Computed values

one F atom replacing one O atom in amorphous In-Ga-Zn oxide (In:Ga:Zn atomic ratio 3:2:1), at an O site originally bonded to Ga at 1.88 Å, Zn at 2.15 Å, In at 2.17 Å, Ga at 2.25 Å | HSE06 (relaxed in HSE06) (remark: a learned potential made the glass; not checked against measurements; one site in one model) | Fermi level, counted upwards from the conduction band minimum, at which the ion takes two electrons and parts into a neutral O vacancy and a distant ion (charge +1) 0.37 eV
Cl_O in a-InGaZnO<sub>4</sub> (cooling rate 270 K/ps), O site originally coordinated by three Zn at 1.89, 1.95 and 2.10 Å and one In at 2.17 Å | hybrid DFT (HSE06) (remark: a learned potential made the glass; not checked against measurements; one site in one model; includes a lasting rearrangement of the glass) | Fermi level, counted upwards from the conduction band minimum, at which the ion takes two electrons and parts into a neutral O vacancy and a distant ion (charge +1) 0.85 eV
F on O's site in amorphous In-Ga-Zn oxide (In:Ga:Zn = 5:1:6), at an O site originally bonded to Zn at 2.02 Å, In at 2.14 Å, Zn at 2.24 Å, In at 2.36 Å | DD-PBE0 (remark: a learned potential made the glass; not checked against measurements; one site in one model) | Fermi level, counted upwards from the conduction band minimum, at which the ion takes two electrons and parts into a neutral O vacancy and a distant ion (charge +1) 0.36 eV
F on O's site in amorphous In-Zn oxide (In:Zn = 1:5), at an O site originally bonded to Zn at 1.93 Å, Zn at 1.99 Å, Zn at 2.04 Å, Zn at 2.07 Å | hybrid DFT (HSE06) (remark: a learned potential made the glass; not checked against measurements; one site in one model) | Fermi level, counted upwards from the conduction band minimum, at which the ion takes two electrons and parts into a neutral O vacancy and a distant ion (charge +1) 1.44 eV
F on O's site in amorphous In-Ga-Zn oxide (In:Ga:Zn = 2:1:3), at an O site originally bonded to Ga at 1.87 Å, Zn at 1.97 Å, Zn at 2.02 Å, Zn at 2.20 Å | DFT (r2SCAN) (remark: a learned potential made the glass; not checked against measurements; one site in one model) | Fermi level, counted upwards from the conduction band minimum, at which the ion takes two electrons and parts into a neutral O vacancy and a distant ion (charge +1) 1.06 eV
one F atom replacing one O atom in amorphous In-Ga-Zn oxide (In:Ga:Zn atomic ratio 4:2:3), at an O site with original In–O bond lengths of 2.07, 2.10 and 2.17 Å | DD-PBE0 (remark: a learned potential made the glass; not checked against measurements; one site in one model) | Fermi level, counted upwards from the conduction band minimum, at which the ion takes two electrons and parts into a neutral O vacancy and a distant ion (charge +1) 0.30 eV
fluorine incorporated in place of oxygen in an amorphous In-Zn-O network (In-to-Zn ratio of 2 to 1), O site, host bond lengths O–Zn 1.87 Å, O–In 2.04 Å, O–Zn 2.05 Å | hybrid DFT (HSE06) (remark: a learned potential made the glass; not checked against measurements; one site in one model; a lower form exists) | Fermi level, counted upwards from the conduction band minimum, at which the ion takes two electrons and parts into a neutral O vacancy and a distant ion (charge +1) 0.76 eV
fluorine incorporated in place of oxygen in an amorphous In-Zn-O network (In-to-Zn ratio of 5 to 1), on a host O site, original nearest neighbours Zn (1.97 Å), Zn (2.01 Å), In (2.16 Å) and In (2.18 Å) | hybrid DFT (HSE06) (remark: a learned potential made the glass; not checked against measurements; one site in one model) | Fermi level, counted upwards from the conduction band minimum, at which the ion takes two electrons and parts into a neutral O vacancy and a distant ion (charge +1) 1.29 eV
chlorine incorporated in place of oxygen in an amorphous In-Zn-O network (In-to-Zn ratio of 1 to 3), on a host O site, original nearest neighbours Zn (1.92 Å), Zn (2.15 Å), In (2.17 Å) and In (2.43 Å) | hybrid DFT (HSE06) (remark: a learned potential made the glass; not checked against measurements; one site in one model; includes a lasting rearrangement of the glass) | Fermi level, counted upwards from the conduction band minimum, at which the ion takes two electrons and parts into a neutral O vacancy and a distant ion (charge +1) 0.86 eV
chlorine incorporated in place of oxygen in an amorphous Ga-Zn-O network (Ga-to-Zn ratio of 2 to 1), O site originally coordinated by two Ga at 1.82 and 1.84 Å and one Zn at 1.95 Å | hybrid DFT (HSE06) (remark: a learned potential made the glass; not checked against measurements; one site in one model) | Fermi level, counted upwards from the conduction band minimum, at which the ion takes two electrons and parts into a neutral O vacancy and a distant ion (charge +1) -0.06 eV
F on O's site in amorphous In-Ga-Zn oxide (In:Ga:Zn = 1:1:2), at an O site originally bonded to Ga at 1.82 Å, Zn at 1.96 Å, Zn at 1.97 Å | DD-PBE0 (remark: a learned potential made the glass; not checked against measurements; one site in one model) | Fermi level, counted upwards from the conduction band minimum, at which the ion takes two electrons and parts into a neutral O vacancy and a distant ion (charge +1) 0.06 eV
fluorine incorporated in place of oxygen in an amorphous Ga-Zn-O network (Ga-to-Zn ratio of 1 to 1), oxygen position formerly bound to one gallium (1.89 Å) and three zinc atoms (1.94, 1.97, 2.05 Å) | DFT (r2SCAN) (remark: a learned potential made the glass; not checked against measurements; one site in one model; includes a lasting rearrangement of the glass) | Fermi level, counted upwards from the conduction band minimum, at which the ion takes two electrons and parts into a neutral O vacancy and a distant ion (charge +1) 0.26 eV
Cl on O's site in amorphous In-Ga-Zn oxide (In:Ga:Zn = 1:2:1), mean over sites | DFT (r2SCAN) (remark: a learned potential made the glass; not checked against measurements; the sites that gave a value needn't be typical) | Fermi level, counted upwards from the conduction band minimum, at which the ion takes two electrons and parts into a neutral O vacancy and a distant ion (charge +1) 0.66 eV
one F atom replacing one O atom in amorphous In-Ga-Zn oxide (In:Ga:Zn atomic ratio 1:3:6), O site originally coordinated by two Ga at 1.82 and 1.90 Å and one Zn at 2.02 Å | HISS (remark: a learned potential made the glass; not checked against measurements; one site in one model) | Fermi level, counted upwards from the conduction band minimum, at which the ion takes two electrons and parts into a neutral O vacancy and a distant ion (charge +1) -0.38 eV
chlorine incorporated in place of oxygen in an amorphous In-Ga-O network (In-to-Ga ratio of 2 to 1), at the oxygen site with four indium nearest neighbours at 2.08, 2.14, 2.15 and 2.40 Å prior to defect formation | HSE06 (relaxed in HSE06) (remark: a learned potential made the glass; not checked against measurements; one site in one model) | Fermi level, counted upwards from the conduction band minimum, at which the ion takes two electrons and parts into a neutral O vacancy and a distant ion (charge +1) 0.44 eV
chlorine incorporated in place of oxygen in an amorphous In-Ga-O network (In-to-Ga ratio of 1 to 1), oxygen site, original nearest neighbors: Ga 1.83 Å, In 2.09 Å, In 2.10 Å | DD-PBE0 (remark: a learned potential made the glass; not checked against measurements; one site in one model; includes a lasting rearrangement of the glass) | Fermi level, counted upwards from the conduction band minimum, at which the ion takes two electrons and parts into a neutral O vacancy and a distant ion (charge +1) 0.45 eV
fluorine incorporated in place of oxygen in an amorphous In-Ga-O network (In-to-Ga ratio of 1 to 5), averaged over sites | DFT (r2SCAN) (remark: a learned potential made the glass; not checked against measurements) | Fermi level, counted upwards from the conduction band minimum, at which the ion takes two electrons and parts into a neutral O vacancy and a distant ion (charge +1) 0.57 eV
one F atom replacing one O atom in amorphous In-Ga-Zn oxide (In:Ga:Zn atomic ratio 2:3:1), former O site (originally 2 × Ga at 1.88/2.02 Å, 1 × Zn at 2.12 Å, 1 × In at 2.22 Å) | HSE06 (relaxed in HSE06) (remark: a learned potential made the glass; not checked against measurements; one site in one model; includes a lasting rearrangement of the glass) | Fermi level, counted upwards from the conduction band minimum, at which the ion takes two electrons and parts into a neutral O vacancy and a distant ion (charge +1) 0.72 eV
one Cl atom replacing one O atom in amorphous In-Ga-Zn oxide (In:Ga:Zn atomic ratio 3:1:1), O site with initial bond lengths O–Zn = 1.96, 2.06, 2.14 Å and O–In = 2.08 Å | HSE06 (relaxed in HSE06) (remark: a learned potential made the glass; not checked against measurements; one site in one model) | Fermi level, counted upwards from the conduction band minimum, at which the ion takes two electrons and parts into a neutral O vacancy and a distant ion (charge +1) 0.75 eV
chlorine incorporated in place of oxygen in an amorphous Ga-Zn-O network (Ga-to-Zn ratio of 5 to 1), at an O site with original Ga–O bond lengths of 1.84, 1.92 and 1.96 Å | DD-PBE0 (remark: a learned potential made the glass; not checked against measurements; one site in one model) | Fermi level, counted upwards from the conduction band minimum, at which the ion takes two electrons and parts into a neutral O vacancy and a distant ion (charge +1) -0.37 eV
one F atom replacing one O atom in amorphous In-Ga-Zn oxide (In:Ga:Zn atomic ratio 2:1:1), O site originally coordinated by two Ga at 1.86 and 1.90 Å and one In at 2.05 Å | HISS (remark: a learned potential made the glass; not checked against measurements; one site in one model; includes a lasting rearrangement of the glass) | Fermi level, counted upwards from the conduction band minimum, at which the ion takes two electrons and parts into a neutral O vacancy and a distant ion (charge +1) 0.23 eV